Calculations on F on O's site next to interstitial N in monoclinic HfO2 in P21/c (in its lowest form at each charge) with DD-r2SCAN (remark: the pair may not be bound; not checked against measurements) yield a V_rel (q = +2, EF = VBM) of 2.6 Å³, a trace of the relaxation volume tensor for q = +2, EF at the CBM of 5.1 Å³, a ∂E^f/∂ε_biax, (001) plane, tensile ε > 0, q = +2, EF = VBM of -58 meV/% and a linear coefficient of E_f(ε) for uniaxial stress in the [100] direction, ε > 0 in tension, charge state +2, εF at the VBM of 31 meV/%. With DFT-HSE06, we obtain for Si on Ga's site next to a vacancy of O in InGaZnO4 in P2/m (with its cations ordered, in its lowest form at each charge) (remark: the pair may not be bound; an unsure charge correction; not checked against measurements) a V_rel (q = +3, EF = VBM) of 9.0 Å³ and a trace of the relaxation volume tensor for q = +3, EF at the CBM of 20.1 Å³. With DFT-HSE06, we obtain for the C-O pair (Cᵢ–Oᵢ) in 4H-SiC (minimum-energy configuration at every charge state) (remark: not checked against measurements) an Ω_rel at q = 0 of 17.7 Å³, a slope of the defect formation energy versus biaxial strain in the (001) plane (tensile positive) for charge state 0 of -290 meV/%, a strain derivative of the defect formation energy for uniaxial stress along [100] (tensile strain positive), charge state 0, minimum over defect orientations of -166 meV/% and a highest slope of formation energy vs. tensile strain among defect orientations, uniaxial stress along [100], charge 0 of -18 meV/%. Calculations on the Zn-vacancy pair (Zn_Al–Vac_Al) in w-AlN (in the energetically most favorable arrangement on its migration route) with DFT-PBEsol (remark: the pair may not be bound; a rival form or path lies close; not checked against measurements) yield a V_rel (q = -4, EF = VBM) of 11.5 Å³ and a trace of the relaxation volume tensor for q = -4, EF at the CBM of -14.9 Å³. With DD-r2SCAN, we obtain for the N-C pair (N_Si–Cᵢ) in diamond cubic Si in Fd-3m, no. 227 (minimum-energy configuration at every charge state) a V_rel (q = +1, EF = VBM) of -18.2 Å³, a trace of the relaxation volume tensor for q = +1, EF at the CBM of -20.9 Å³, a min. slope of formation energy vs. (001) biaxial tensile strain across orientational variants of the defect, q = +1, EF = VBM of 48 meV/%, an upper bound over defect orientations of the formation energy change per unit tensile biaxial strain in the (001) plane, charge +1, Fermi level at VBM of 330 meV/%, a strain sensitivity of the defect formation energy under [110] uniaxial tensile stress, signed minimum over orientations (q = +1, Fermi level at VBM) of 10 meV/% and a max. dE_f/dε over orientations (uniaxial stress ∥ [110], tensile ε > 0, q = +1, EF = E_VBM) of 223 meV/%. Calculations on the B-vacancy pair (B_Ga–Vac_N) in hexagonal GaN (minimum-energy configuration at every charge state) with DFT-r2SCAN (remark: not checked against measurements) yield a V_rel (q = +1, EF = VBM) of -11.6 Å³, a trace of the relaxation volume tensor for q = +1, EF at the CBM of -5.9 Å³, a ∂E^f/∂ε_biax, (001) plane, tensile ε > 0, q = +1, EF = VBM of 380 meV/% and a linear coefficient of E_f(ε) for uniaxial stress in the [100] direction, ε > 0 in tension, charge state +1, εF at the VBM of 128 meV/%. With DFT-r2SCAN, we obtain for Au substituting for Al (Au_Al) in α-Al₂O₃ (minimum-energy configuration at every charge state) (remark: not checked against measurements) a V_rel (q = -1, EF = VBM) of 13.8 Å³ and a trace of the relaxation volume tensor for q = -1, EF at the CBM of 5.8 Å³. With DFT-HSE06, we obtain for the nitrogen–vacancy centre (N_C–Vac_C) in cubic diamond (C) (minimum-energy configuration at every charge state) an Ω_rel at q = 0 of 0.1 Å³, a biaxial strain coefficient of the defect formation energy ((001) plane, tensile positive), lowest value over all orientations, charge state 0 of -51 meV/%, an upper bound over defect orientations of the formation energy change per unit tensile biaxial strain in the (001) plane, defect charge 0 of 18 meV/%, a strain derivative of the defect formation energy for uniaxial stress along [110] (tensile strain positive), charge state 0, minimum over defect orientations of -47 meV/% and a highest slope of formation energy vs. tensile strain among defect orientations, uniaxial stress along [110], charge 0 of 62 meV/%. With DFT-HSE06, we obtain for Si on N's site in β-Si3N4 in P63/m (in its lowest form at each charge) (remark: not checked against measurements) a V_rel (q = +1, EF = VBM) of 15.4 Å³, a trace of the relaxation volume tensor for q = +1, EF at the CBM of 17.7 Å³, a ∂E^f/∂ε_biax, (001) plane, tensile ε > 0, q = +1, EF = VBM of -668 meV/% and a linear coefficient of E_f(ε) for uniaxial stress in the [100] direction, ε > 0 in tension, charge state +1, εF at the VBM of -193 meV/%. With HSEsol, we obtain for the H-O pair (Hᵢ–Oᵢ) in alpha-quartz SiO₂ (minimum-energy configuration at every charge state) (remark: not checked against measurements) an Ω_rel at q = 0 of 21.0 Å³. With DFT-r2SCAN, we obtain for the Cu-H pair (Cu_Zn–Hᵢ) in B4 ZnO (minimum-energy configuration at every charge state) (remark: not checked against measurements) an Ω_rel at q = 0 of 6.2 Å³, a slope of the defect formation energy versus biaxial strain in the (001) plane (tensile positive) for charge state 0 of -103 meV/%, a strain derivative of the defect formation energy for uniaxial stress along [100] (tensile strain positive), charge state 0, minimum over defect orientations of -30 meV/% and a highest slope of formation energy vs. tensile strain among defect orientations, uniaxial stress along [100], charge 0 of -20 meV/%. Calculations on C substituting for O (C_O) in beta-Ga₂O₃ (minimum-energy configuration at every charge state) with DD-r2SCAN (remark: not checked against measurements) yield an Ω_rel at q = 0 of 5.7 Å³, a slope of the defect formation energy versus biaxial strain in the (001) plane (tensile positive) for charge state 0 of -260 meV/% and a formation energy change per unit tensile strain under [100] uniaxial stress, defect charge 0 of -109 meV/%.